Simulation summary

- bixbyite In2O3, fluorine substituting for oxygen complexed with a vacant indium site (F_O–Va_In), charge -2, on the In site with 6 O at 2.18 Å, atom: O with 3 In at 2.04 to 2.13 Å, 2.4 Å from the defect: r2SCAN ground-state Bader charge of O -1.25 e, defect-induced change in the Bader charge on oxygen 0.04 e
- dried amorphous SiO2, with strained, exposed Si and 1.4 free OH per nm², C atom (in C6H10; bonded to 3 H and C; one of 2 alike) of reacted 3-hexyne (inserted into a surface Si-O bond), coverage 0.69 per nm²: HSE06 ΔSCF on r2SCAN+rVV10 geometries (remark: not checked against measurements; one small patch, and a learned potential made the glass; the surface is metastable, as it has a lower form; other products may be lower) core-level C 1s binding-energy shift (relative to C bonded to 3 H and C in gaseous hexyne) -0.15 eV
- LaF3(0001), ligand transfer F* + SiHCl(CH3)2 → Cl* + SiHF(CH3)2, which hands Cl to a top La atom (originally bonded to 9 F), 1.33 nm² cell: HSE06-D3(BJ)//r2SCAN+rVV10 (remark: r2SCAN+rVV10 missed its lab check on barriers) Ea from the adsorbed state 0.57 eV, energy of the TS referenced to the separated reactants -0.10 eV, backward barrier from the adsorbed product state 0.26 eV
- gas-phase reaction GaH2Et → GaH3 + C2H4: transition-state theory on CCSD(T)//PBE0-D3(BJ) (remark: not checked against measurements) log10 k∞ (s⁻¹) at 200 °C -2.9, log10 k∞ (s⁻¹) at 300 °C -0.2, log10 k∞ (s⁻¹) at 400 °C 1.7
- amorphous HfO2 with 6.7 OH per nm², (cyclopentadienyl)tris(dimethylamido)hafnium adsorbed on a full inhibitor layer of iodoethane (bound by EtI → C2H5* + I*; 1.7 per nm²), less one molecule per cell,, 1.19 nm² cell: optB88-vdW//r2SCAN+rVV10 (remark: not checked against measurements; one patch of a glass that a learned potential made) ΔE_ads for the molecularly adsorbed state (negative = stable) -1.55 eV
- NiSi(010) (clean surface, Pnma indexing, b = shortest axis), Mg atom (in C5H5Mg; bonded to 5 C, and to 2 Ni of the surface) of reacted MgCp2 (split into C5H5Mg (on Ni) and C5H5 (on Ni and Si)), adsorbate coverage of 0.89 per nm²: PBEsol ΔSCF on r2SCAN+rVV10 geometries (remark: its lab check passed, but had no case like this; the thin slab distorts; the surface is metastable, as it has a lower form; its calibration, in a metal, may not carry over; other products may be lower) binding energy of the Mg 2p3/2 photoemission line (zero at the Fermi level, calibrated using one measured line) 49.99 eV
- InGaZnO4 (amorphous, 6.9 surface OH per nm²), surface Ga atom (bonded to 3 O, and to O of the adsorbate; 1.3 Å below the adsorbate-free surface's top heavy atom) beside reacted hexafluoroacetylacetone (enol) (split into C5HF6O2 (on Ga) and H (on O)), adsorbate coverage of 0.86 per nm²: HSE06 ΔSCF on r2SCAN+rVV10 geometries (remark: its lab check passed, but had no case like this; one small patch, and a learned potential made the glass; the surface is metastable, as it has a lower form; other products may be lower) EB(Ga 2p3/2) − EB(substrate Ga 2p3/2) 0.95 eV
- clean W(110) surface, reaction H2 → H* + H*, 1.13 nm² periodic slab, gas held at 10 Pa: transition-state theory on optB88-vdW//r2SCAN+rVV10 (remark: r2SCAN+rVV10 missed its lab check on barriers; the adsorbed molecule has a nearly broken bond) log10[k(250 °C)/s⁻¹] for the adsorbed precursor state reacting 12.9